DFT results

[r2SCAN with semicore states] amorphous In-Ga oxide (In:Ga = 3:1), O atom (bonded to 4 In at 2.17 to 2.31 Å), defect-free, quenched sample 6 (remark: such values missed their lab check; a learned potential made the glass): C_Q (e²qQ/h) of ¹⁷O = -1.73 MHz
[HSE06 on r2SCAN geometries] amorphous oxide with a metal composition of In:Ga:Zn = 5:1:3, O atom (neighbours Zn at 1.92 Å (which has 4 O), Zn at 2.06 Å (4 O), In at 2.13 Å (5 O), In at 2.37 Å (6 O); 2.03 Å from the defect) at an O vacancy (charge +2; the missing O was bonded to 1 In and 3 Zn; nearest metals Zn at 2.2 Å, In at 2.2 Å, Zn at 2.3 Å, Zn at 2.3 Å and In at 2.8 Å) (remark: such values missed their lab check; a learned potential made the glass): C_Q (e²qQ/h) of ¹⁷O = 2.21 MHz, asymmetry η_Q of the quadrupole coupling tensor = 0.19
[r2SCAN with semicore states] amorphous oxide with a metal composition of In:Ga:Zn = 3:2:1, O atom (bonded to 3 In and 1 Ga at 1.82 to 2.52 Å), quenched sample no. 4, free of defects (remark: such values missed their lab check; a learned potential made the glass): C_Q (e²qQ/h) of ¹⁷O = 3.57 MHz
[LAK on r2SCAN geometries] indium gallium oxide (amorphous, 2 In per 1 Ga), O atom (neighbours In at 2.09 Å (which has 5 O), In at 2.10 Å (5 O), In at 2.23 Å (6 O); 2.7 Å from the defect) at an O vacancy holding one H (charge +1; as H on metal; the missing O was bonded to 2 In and 1 Ga; nearest metals Ga at 2.0 Å, In at 2.1 Å, In at 2.2 Å, In at 3.4 Å and In at 3.6 Å) (remark: such values missed their lab check; a learned potential made the glass; includes a lasting rearrangement of the glass): C_Q (e²qQ/h) of ¹⁷O = 4.77 MHz, asymmetry η_Q of the quadrupole coupling tensor = 0.77